Computed values

2×1-reconstructed clean Si(001) surface at −3.0% biaxial in-plane strain, neutral N atom on Si's site, 2.22 nm² simulation cell by HSE06-D3(BJ)//r2SCAN+rVV10 (remark: r2SCAN+rVV10 missed its lab check; includes a rearrangement of the surface; its electronic state is in doubt; the dopant has lost some of that site's bonds) => layer-9-to-layer-2 segregation energy, negative values favour segregation -0.86 eV